Calculated properties

crystal & space group & case & method & result & measured \\
\hline
AlTlPAs & R3m & - & r2SCAN & theoretical smallest valence-to-conduction band gap at the same k-point 0.491 eV & - \\
ilmenite CdSnO3 & R-3 & -1.5% uniaxial strain along [11-20] & PBEsol & theoretical smallest valence-to-conduction band gap at the same k-point 1.184 eV & unstrained CdSnO3 (ilmenite, R-3): band gap 3.07 eV \\
PbGe$_3$Si$_2$N$_8$ & R3m & - & MS2 & theoretical smallest valence-to-conduction band gap at the same k-point 1.895 eV & - \\
RuPSe & P21/c & +0.75% biaxial strain in the (001) plane & HSE06 & theoretical smallest valence-to-conduction band gap at the same k-point 1.595 eV; E$_{strain}$ 2.376 meV atom⁻¹; mean in-plane stress σ$_∥$ (positive = tensile) 3.131 GPa & - \\
Mg2PAt & I-42d & - & r2SCAN & theoretical smallest valence-to-conduction band gap at the same k-point 2.211 eV & - \\
Ca$_4$N$_2$ClI & P$\bar{6}$m2 & -2% uniaxial strain parallel to [11$\bar{2}$0] & r²SCAN0 & theoretical smallest valence-to-conduction band gap at the same k-point 4.464 eV & - \\
defect chalcopyrite In$_2$CdTe$_4$ & - & P = 3 GPa & PBEsol & theoretical smallest valence-to-conduction band gap at the same k-point 0.711 eV & In2CdTe4 (I-4) at ambient pressure: smallest direct gap 1.25 eV \\
TiSi$_3$C$_4$ & P3m1 & - & HSE06 & theoretical smallest valence-to-conduction band gap at the same k-point 2.160 eV & - \\
CdBePo$_2$ & Pmn2$_1$ & - & HISS+SOC & theoretical smallest valence-to-conduction band gap at the same k-point 0.375 eV; hole effective mass m$_h$* harmonically averaged over directions 0.062 m_e & - \\
CdZnHg2STe3 & Amm2 & -2.4% biaxial strain in the (001) plane, other dimensions held & B3PW91 & theoretical smallest valence-to-conduction band gap at the same k-point 1.111 eV & - \\
strontium bromide (SrBr$_2$) & Fm$\bar{3}$m & in the unit cell of BaBr$_2$ & HSE06 & theoretical smallest valence-to-conduction band gap at the same k-point 5.328 eV & - \\
Mg$_4$CdS$_4$Se & I$\bar{4}$m2 & -4.5% equibiaxial strain in (110), other strain components zero & DD-r²SCANH & theoretical smallest valence-to-conduction band gap at the same k-point 4.903 eV & - \\
rhombohedral Ca$_3$SiO$_5$ & - & - & HSE06 & theoretical smallest valence-to-conduction band gap at the same k-point 4.827 eV & - \\
Hg$_2$Be$_2$STe$_3$ & Pmm2 & - & HSE06 & theoretical smallest valence-to-conduction band gap at the same k-point 0.965 eV & - \\
Zn$_3$Be$_2$Se$_4$Te & R3m & -1% equibiaxial strain in (11$\bar{2}$0) & HSE06 & theoretical smallest valence-to-conduction band gap at the same k-point 2.542 eV; E$_{strain}$ 1.824 meV atom⁻¹; mean in-plane stress σ$_∥$ (positive = tensile) -1.354 GPa & - \\
magnesium cadmium zinc oxide (Mg$_3$CdZn$_2$O$_6$) & P3m1 & - & HSE06 & theoretical smallest valence-to-conduction band gap at the same k-point 1.963 eV & - \\